tetragonal scheelite BiVO4, Pb dopant on a Bi site, 1 out of 4 | PET-OMAD-S (machine-learned potential) | substitutional energy: 1.23 eV